Computed values

Formula; Space group; Theory; Maximum dynamically screened moment of a d shell in the paramagnetic state [μB]; Largest instantaneous d-shell magnetic moment [μB]
Co2MnPd; P4/nmm, No. 129; PBEsol+DMFT; 2.877; 3.219